compound & symmetry & method & remark & computed E$_{gap}$ [eV] \\
\hline
Li$_7$Ca$_2$CuN$_4$ & No. 44 & HSE06 & - & 1.39 \\
CeAsO$_4$ & No. 14 & HSE06 & - & 4.19 \\
CsLa(SeO3)2 & C2/c & HSE06 & - & 5.49 \\
Cs$_3$Pr$_2$SmTe$_6$ & No. 12 & r2SCAN+rVV10 & 4f levels left out & 1.51 \\
FrCuAmS3 & Cmcm & HSE06 & - & 0.00 \\
Mn$_8$O$_{13}$F$_3$ & No. 1 & r2SCAN+U & - & 0.00 \\
Rb$_5$AuBr$_4$ & No. 139 & HSE06 & - & 3.44 \\
RbAg2SbSe4 & I-42m & r2SCAN+rVV10 & - & 0.16 \\
orthorhombic CsZn₂HP₂O₈ & Cmce & HSE06 & - & 6.03 \\
Sr$_3$TaAs$_4$ & No. 62 & HSE06 & - & 0.00 \\
BaCaPtSi$_3$ & No. 69 & r2SCAN & - & 0.00 \\
Pt2Ag5Au5 & C2/m & HSE06 & - & 0.00 \\